Computed values

[PBEsol ΔSCF on r²SCAN+rVV10 geometries] clean (100) surface of silicon with p(2×2) ordering of buckled dimers, surface Si atom (bonded to 3 Si, and to F of the adsorbate; 0.3 Å below the adsorbate-free surface's top heavy atom) beside reacted SiF4 (split into F3Si (on Si) and F (on Si)), coverage 0.85 per nm² (remark: its lab check passed, but had no case like this; other products may be lower): Si 2p3/2 XPS binding energy referred to the vacuum level of the surface before adsorption and calibrated to a single measured peak = 105.40 eV, binding energy offset of the silicon 2p3/2 photoemission peak from the substrate's own peak = 1.06 eV